Computed values

| compound | space group | system | method | strain-induced change in total energy [meV per atom] | mean biaxial stress (tension positive) [GPa] |
|---|---|---|---|---|---|
| GaAlAs2 | P3m1 | +1.5% biaxial strain in the (0001) plane, other dimensions held | DFT-r2SCAN | 5.659 | 2.630 |